{"compound": "an adlayer of acac on Al/Ni-terminated NiAl(110)", "system": "0.94 nm² cell, acac: acetylacetonate", "method": "rev-vdW-DF2", "remark": "the surface itself rearranges; at best metastable in rev-vdW-DF2; may be far too high, as forms that rebuild the surface were set aside", "Φ at 5.3 adsorbates per nm² [eV]": 3.68, "Bader net charge per adsorbed species (mean) at 5.3/nm² [e]": -0.91}
{"compound": "epitaxial Cu strained to the in-plane lattice of Re(0001)", "system": "1-ML overlayer", "method": "r²SCAN+rVV10", "Φ [eV]": 4.60, "min. distance, first deposited layer to substrate rhenium atoms [angstrom]": 2.64, "net Bader charge per atom of the first layer [e]": -0.06, "abs(ms) per atom in the topmost layer, Hirshfeld partitioning [μ_B]": 0.00, "top-layer d-band centroid relative to the Fermi energy [eV]": -2.53}
{"compound": "Si-terminated TiSi(210) (lattice parameters b < c < a) covered with atomic oxygen", "system": "surface cell area 0.97 nm²", "method": "rev-vdW-DF2", "remark": "the surface itself rearranges; at best metastable in rev-vdW-DF2; lies above a mixture of thinner and denser layers in rev-vdW-DF2; may be far too high, as forms that rebuild the surface were set aside", "Φ at 17.4 adsorbates per nm² [eV]": 5.62, "Bader net charge per adsorbed species (mean) at 17.4/nm² [e]": -1.40}
{"compound": "N(CH3)2* on Mo(111)", "system": "surface cell area 1.2 nm²", "method": "rev-vdW-DF2", "remark": "a forced packing, past saturation", "Φ at 6.7 adsorbates per nm² [eV]": 3.12, "Bader net charge per adsorbed species (mean) at 6.7/nm² [e]": -0.51, "Φ at 7.5 adsorbates per nm² [eV]": 3.12, "Bader net charge per adsorbed species (mean) at 7.5/nm² [e]": -0.51}
{"compound": "single W atom on free-standing graphene with a V_C monovacancy, 4% biaxial tensile strain", "system": "initial adsorption site, periodic layer of 71 atoms per supercell", "method": "r²SCAN+rVV10", "WF, atom side [eV]": 4.03}
{"compound": "initially bare NiSi(010), in the setting Pnma, whose b is the shortest axis, after adsorbing 0.9 Cl per nm²", "system": "1.13 nm² cell", "method": "rev-vdW-DF2//r²SCAN+rVV10", "remark": "the starting surface has a lower form", "work function Φ [eV]": 5.04, "Δφ vs. the unmodified surface [eV]": 0.17}
{"compound": "an adlayer of Cp on Al/Co-terminated CoAl(110)", "system": "1.6 nm² cell", "method": "rev-vdW-DF2", "remark": "lies above a mixture of thinner and denser layers in rev-vdW-DF2", "Φ at 3.8 adsorbates per nm² [eV]": 3.90, "Bader net charge per adsorbed species (mean) at 3.8/nm² [e]": -0.93}
{"compound": "Pt", "space_group": "Fm-3m", "system": "free-standing 0.44 nm diameter [100] nanowire, 4 atoms/cell", "method": "DFT (PBEsol)", "remark": "this method missed its lab check on elements' work functions", "work function Φ [eV]": 5.05}
{"compound": "epitaxial Pt strained to the in-plane lattice of Ag(110)", "system": "3 monolayers", "method": "r²SCAN+rVV10", "remark": "two layers have merged into one denser, buckled layer", "Φ [eV]": 5.73, "min. distance, first deposited layer to substrate silver atoms [angstrom]": 2.75, "net Bader charge per atom of the first layer [e]": -0.20, "abs(ms) per atom in the topmost layer, Hirshfeld partitioning [μ_B]": 0.00, "top-layer d-band centroid relative to the Fermi energy [eV]": -2.47}
{"compound": "Al", "space_group": "Fm-3m", "system": "free-standing 5.07 nm thick (111) film, 22 atomic layers", "method": "DFT (r2SCAN)", "remark": "this method missed its lab check on elements' work functions", "work function Φ [eV]": 4.10}
{"compound": "an adlayer of CHC on N/Ti-terminated TiN(100)", "system": "1.07 nm² cell", "method": "rev-vdW-DF2", "Φ at 0.9 adsorbates per nm² [eV]": 3.73, "Bader net charge per adsorbed species (mean) at 0.9/nm² [e]": -0.67, "Φ at 3.7 adsorbates per nm² [eV]": 4.45, "Bader net charge per adsorbed species (mean) at 3.7/nm² [e]": -0.60}
{"compound": "adlayer of Cp on Al-terminated Al3Ti(110)", "system": "surface cell area 1.4 nm²", "method": "rev-vdW-DF2", "Φ at 2.9 adsorbates per nm² [eV]": 4.28, "Bader net charge per adsorbed species (mean) at 2.9/nm² [e]": -0.75, "Φ at 3.6 adsorbates per nm² [eV]": 4.02, "Bader net charge per adsorbed species (mean) at 3.6/nm² [e]": -0.78, "Φ at 4.3 adsorbates per nm² [eV]": 4.16, "Bader net charge per adsorbed species (mean) at 4.3/nm² [e]": -0.74}
{"compound": "Al3Sc", "space_group": "Pm-3m", "system": "free-standing 0.61 nm thick (100) film, 3 atomic planes, Al termination on each side, ordered H adsorption on the top surface at 6 atoms nm⁻²", "method": "DFT (r2SCAN)", "remark": "this method missed its lab check on elements' work functions", "work function Φ averaged over both faces [eV]": 4.21}
{"compound": "epitaxial Al strained to the in-plane lattice of Ir(110)", "system": "1-ML overlayer", "method": "r²SCAN+rVV10", "Φ [eV]": 3.79, "min. distance, first deposited layer to substrate iridium atoms [angstrom]": 2.52, "net Bader charge per atom of the first layer [e]": 1.82, "abs(ms) per atom in the topmost layer, Hirshfeld partitioning [μ_B]": 0.00}
{"compound": "adsorbed N(CH3)2 on the Al/Rh-terminated (110) surface of RhAl", "system": "surface cell area 1.01 nm²", "method": "rev-vdW-DF2", "Φ at 4.0 adsorbates per nm² [eV]": 3.50, "Bader net charge per adsorbed species (mean) at 4.0/nm² [e]": -0.67, "Φ at 4.9 adsorbates per nm² [eV]": 3.81, "Bader net charge per adsorbed species (mean) at 4.9/nm² [e]": -0.67, "Φ at 5.9 adsorbates per nm² [eV]": 3.77, "Bader net charge per adsorbed species (mean) at 5.9/nm² [e]": -0.68}
{"compound": "an adlayer of atomic Co on Si-terminated CoSi2(111)", "system": "1.12 nm² cell", "method": "rev-vdW-DF2", "Φ at 8.1 adsorbates per nm² [eV]": 4.68, "Bader net charge per adsorbed species (mean) at 8.1/nm² [e]": -0.38}
{"compound": "an adlayer of atomic O on Si-terminated NbSi2(10-12)", "system": "1.53 nm² cell", "method": "rev-vdW-DF2", "remark": "the surface itself rearranges", "Φ at 11.7 adsorbates per nm² [eV]": 5.60, "Bader net charge per adsorbed species (mean) at 11.7/nm² [e]": -1.52, "Φ at 13.7 adsorbates per nm² [eV]": 5.90, "Bader net charge per adsorbed species (mean) at 13.7/nm² [e]": -1.53, "Φ at 15.6 adsorbates per nm² [eV]": 5.67, "Bader net charge per adsorbed species (mean) at 15.6/nm² [e]": -1.53}
{"compound": "O-covered Mo3Si(110) surface with Si termination (atomic O adlayer)", "system": "surface cell area 1.35 nm²", "method": "rev-vdW-DF2", "remark": "the surface itself rearranges", "Φ at 11.8 adsorbates per nm² [eV]": 5.89, "Bader net charge per adsorbed species (mean) at 11.8/nm² [e]": -1.38, "Φ at 14.8 adsorbates per nm² [eV]": 6.33, "Bader net charge per adsorbed species (mean) at 14.8/nm² [e]": -1.36, "Φ at 16.3 adsorbates per nm² [eV]": 6.20, "Bader net charge per adsorbed species (mean) at 16.3/nm² [e]": -1.36}
{"compound": "Ag", "space_group": "Fm-3m", "system": "free-standing 0.47 nm diameter [111] nanowire, 7 atoms/cell", "method": "PBEsol on rescaled r²SCAN geometries", "remark": "this method missed its lab check on elements' work functions; run without spin, though it may be magnetic", "work function Φ [eV]": 4.59}
{"compound": "overlayer of CH3C on the Mo/N-terminated (001) surface of β-Mo2N", "system": "surface cell area 1.08 nm²", "method": "rev-vdW-DF2", "Φ at 4.6 adsorbates per nm² [eV]": 3.09, "Bader net charge per adsorbed species (mean) at 4.6/nm² [e]": -1.01, "Φ at 5.6 adsorbates per nm² [eV]": 2.88, "Bader net charge per adsorbed species (mean) at 5.6/nm² [e]": -1.04, "Φ at 6.5 adsorbates per nm² [eV]": 3.12, "Bader net charge per adsorbed species (mean) at 6.5/nm² [e]": -0.88}
{"compound": "Cu", "space_group": "Fm-3m", "system": "free-standing 0.72 nm thick (100) film, 4-atomic-layer slab, ordered F adsorption on the top side at a coverage of 7.8 × 10¹⁴ atoms/cm²", "method": "RPBE on rescaled r²SCAN geometries", "remark": "this method missed its lab check on elements' work functions", "work function Φ averaged over both faces [eV]": 5.45}
{"compound": "ZrN", "space_group": "Fm-3m", "system": "free-standing 0.43 nm diameter [110] nanowire, 4 atoms/cell, cell formula Zr2N2", "method": "DFT (r2SCAN)", "remark": "this method missed its lab check on elements' work functions; magnetic here, unlike the bulk, perhaps spuriously; counted from a Fermi level inside its gap", "work function Φ [eV]": 3.50}
{"compound": "atomic nitrogen adsorbed as a layer on Co/Si-terminated CoSi(100)", "system": "surface cell area 1.17 nm²", "method": "rev-vdW-DF2", "remark": "the surface itself rearranges; lies above a mixture of thinner and denser layers in rev-vdW-DF2", "Φ at 6.8 adsorbates per nm² [eV]": 5.52, "Bader net charge per adsorbed species (mean) at 6.8/nm² [e]": -1.87, "Φ at 8.5 adsorbates per nm² [eV]": 5.59, "Bader net charge per adsorbed species (mean) at 8.5/nm² [e]": -1.83}
{"compound": "Nb", "space_group": "Im-3m", "system": "free-standing 0.23 nm thick (110) film, 1 monolayer", "method": "DFT (r2SCAN)", "remark": "this method missed its lab check on elements' work functions", "work function Φ [eV]": 4.65}
{"compound": "epitaxial Pt strained to the in-plane lattice of Au(110)", "system": "3 monolayers", "method": "r²SCAN+rVV10", "remark": "two layers have merged into one denser, buckled layer", "Φ [eV]": 5.72, "min. distance, first deposited layer to substrate gold atoms [angstrom]": 2.77, "net Bader charge per atom of the first layer [e]": -0.04, "abs(ms) per atom in the topmost layer, Hirshfeld partitioning [μ_B]": 0.00, "top-layer d-band centroid relative to the Fermi energy [eV]": -2.41}
{"compound": "bare W(110)", "system": "inhibitor layer of diethyl disulfide (bound by Et2S2 → 2 C2H5S*), 1.48 nm² cell, 0.7 molecules per nm²", "method": "r²SCAN+rVV10", "work function Φ [eV]": 3.81}
{"compound": "RhSi", "space_group": "P213", "system": "free-standing 0.75 nm diameter [111] nanowire, 28 atoms/cell, cell formula Rh14Si14", "method": "PBEsol on rescaled r²SCAN geometries", "remark": "this method missed its lab check on elements' work functions; partly reconstructed from the ideal cut; counted from a Fermi level inside its gap", "work function Φ [eV]": 4.70}
{"compound": "Ir", "space_group": "Fm-3m", "system": "free-standing 1.16 nm thick (100) film, 6 monolayers", "method": "PBEsol on rescaled r²SCAN geometries", "remark": "this method missed its lab check on elements' work functions", "work function Φ [eV]": 5.72}
{"compound": "initially clean cubic TaN(100) after adsorption of 15.6 O atoms per nm²", "system": "0.77 nm² surface cell", "method": "rev-vdW-DF2//r²SCAN+rVV10", "remark": "a rebuilt layer, which a real surface needn't reach; r2SCAN+rVV10's magnetism here may be an artefact; the slab may be too thin; the starting surface has a lower form", "work function Φ [eV]": 6.09, "Δφ vs. the unmodified surface [eV]": 2.58}
{"compound": "Ni(111) surface carrying 19.2 adsorbed hydrogen atoms per nm², with no termination before adsorption", "system": "0.62 nm² surface cell", "method": "rev-vdW-DF2//r²SCAN+rVV10", "remark": "its electronic state is in doubt; r2SCAN+rVV10 missed its lab check on level shifts", "work function Φ [eV]": 5.24, "Δφ vs. the unmodified surface [eV]": -0.11}
{"compound": "F-covered NiSi2(111) surface with Si termination (atomic F adlayer)", "system": "surface cell area 1.15 nm²", "method": "rev-vdW-DF2", "Φ at 0.9 adsorbates per nm² [eV]": 4.98, "Bader net charge per adsorbed species (mean) at 0.9/nm² [e]": -0.86, "Φ at 2.6 adsorbates per nm² [eV]": 5.53, "Bader net charge per adsorbed species (mean) at 2.6/nm² [e]": -0.86, "Φ at 5.2 adsorbates per nm² [eV]": 6.22, "Bader net charge per adsorbed species (mean) at 5.2/nm² [e]": -0.85}
{"compound": "SiH* on Rh(111)", "system": "surface cell area 1.01 nm²", "method": "rev-vdW-DF2", "Φ at 15.9 adsorbates per nm² [eV]": 4.27, "Bader net charge per adsorbed species (mean) at 15.9/nm² [e]": 0.48}